At the rev-vdW-DF2 level, GeICl in P3m1 shows a net magnetization of 0.00 μB/atom.